Computed values

DFT (r2SCAN) predicts that orthorhombic GdMn2O5 has a density of 6.49 g/cm³, an energy above competing phases of -73 meV/atom and a cohesive energy of 5.78 eV/atom. In the lab, GdMn2O5 (Pbam) shows a density of 6.46 g/cm³ (X-ray).
hybrid DFT (HSE06) gives Cu2ZnSiTe3S (space group Cm) a theoretical least direct gap of 1.26 eV.